Crystal  Space group  System  Theory  Remark  Result
GaAlAs$_{2}$ (P-4m2) containing 1.4×10²¹ Te atoms/cm³ in place of 6.25% of the As atoms  -  ordered alloy, periodically repeated neutral dopants, lattice constants fixed at the undoped r2SCAN values, no SOC  TASK on r²SCAN geometries  the same calculation in HSE06 missed its lab check; the sampled k-points may miss some valleys  electron optical mass in the jellium-doped pure host at equal carrier density 0.377 m_0; unscreened ħω_p (undoped host, same electron count, jellium background) 2.24 eV
the reaction SiH2Cl2* → SiHCl2* + H* on Si-terminated PtSi(011) (axes b < a < c) precovered with 15.8 Si per nm²  -  1.58 nm² cell  RPBE//rev-vdW-DF2  the search may have missed a lower arrangement of the layer  transition-state energy relative to the gas-phase reactant 0.90 eV
hydroxylated anatase TiO$_{2}$(001) at a terminal OH coverage of 4.7 nm⁻²  -  O atom (bonded to H and P; donating an H bond to O; O-P 1.57 Å) of intact adsorbed BuPO3H2, surface coverage 0.78 nm⁻²  r²SCAN ΔSCF on r²SCAN+rVV10 geometries  not checked against measurements; the real surface's full reconstruction is left out  core-level O 1s binding-energy shift (relative to O bonded to H and P in gaseous BuPO3H2) -0.96 eV; initial-state part of the O 1s shift (relative to O bonded to H and P in gaseous BuPO3H2) 0.62 eV; final-state (screening) part of the O 1s shift (relative to O bonded to H and P in gaseous BuPO3H2) -1.58 eV
diamond-cubic germanium  Fd-3m  S–Al defect pair (SGe–AlGe), at the measured lattice, charge 0, spin 1/2, about C3v symmetry, nucleus: Ge with 4 Ge at 2.45 to 2.46 Å, 2.45 Å from the atom with the most spin, mean of 6 alike  PBEsol on HSE06 geometries  the cell is far too small for this state; sensitive to the k-mesh  spin density integrated over the atom's Voronoi cell 0.013 electrons
C  Fd-3m  Ni on C's site, charge +1, spin 1/2, about C2v symmetry, nucleus: C with 4 C at 1.52 to 1.56 Å, 2.47 Å from the atom with the most spin, mean of 4 alike  r²SCAN on HSE06 geometries  in a test radical the isotropic part was over 25% off the all-electron value  isotropic HFCC for ¹³C -9.43 MHz; dipolar ¹³C hyperfine coupling constant T (A∥ = a$_{iso}$ + 2T) 0.75 MHz
vapor-phase reaction CpMo(CO)2(allyl) + SiH$_{2}$Cl$_{2}$ ⟶ CpMo(CO)2H + SiHCl$_{2}$CH$_{2}$CHCH$_{2}$  -  -  r²SCAN-D4//ωB97X-D3(BJ)  not checked against measurements; part of the path wasn't followed, so the barrier may be higher  activation enthalpy at 298 K relative to the separated reactants on the singlet surface 141.1 kJ mol⁻¹
amorphous In-Ga-Zn-O (In:Ga:Zn = 3:2:1)  -  O atom (bonded to 2 In, 1 Ga and 1 Zn; 3.84 Å from the defect) at an O vacancy (charge 0; the missing O was bonded to 1 In, 1 Ga and 2 Zn; nearest metals In at 1.7 Å, Zn at 1.9 Å, Zn at 2.2 Å, Ga at 2.6 Å and In at 3.6 Å)  LAK on r²SCAN geometries  such values missed their lab check; a learned potential made the glass; includes a lasting rearrangement of the glass  oxygen-17 quadrupolar coupling C_Q -2.60 MHz
atomic H adsorbed on Rh(211) precovered with 11.2 H per nm²  -  1.78 nm² cell  RPBE//rev-vdW-DF2  the same calculation in rev-vdW-DF2 missed its lab check on clean surfaces  ΔE$_{f}$ (vs. H$_{2}$(g)) -0.28 eV
AlN(0001), with three F for every four top Al atoms  -  C atom (bonded to H, N and C; C-N 1.35 Å, C-C 1.38 Å) of intact adsorbed pyridine, coverage 1.00 per nm²  HSE06 ΔSCF on r²SCAN+rVV10 geometries  not checked against measurements; the slab has an unscreened polarization field; a bond of the surface opens  C 1s chemical shift relative to C bonded to H, N and another C in gas-phase pyridine 0.19 eV
Au (gold)  Fm-3m  substitutional Ni on the Au site at the 1/2⟨110⟩ 60° dislocation, b = 1/2⟨110⟩, line direction ⟨110⟩, slip plane (111), defect spacing of 8.7 Å along the line  RPBE on PBEsol geometries  the same calculation in r2SCAN missed its lab check in other metals  E$_{b}$ to the dislocation, positive if attractive 0.10 eV
surface-hydroxylated m-HfO$_{2}$(001) (7.6 OH_br/nm²)  -  surface Hf atom (bonded to 6 O, and to N of the adsorbate; 1.1 Å below the adsorbate-free surface's top heavy atom) beside intact adsorbed pyridine, surface coverage 0.95 nm⁻²  r²SCAN ΔSCF on r²SCAN+rVV10 geometries  its lab check passed, but had no case like this; its calibration, in a metal, may not carry over; less sure for a transition metal in a compound  Hf 4f7/2 binding energy (referenced to the vacuum level of the adsorbate-free surface, calibrated to one measured line) 21.32 eV
an extra Ge atom in amorphous Zr2Al2O7  -  charge +4, mean over cells' lowest sites  DFT (r2SCAN)  a learned potential made the glass  Q$_{B}$(Ge) 2.55 e; total magnetisation 0.0 Bohr magnetons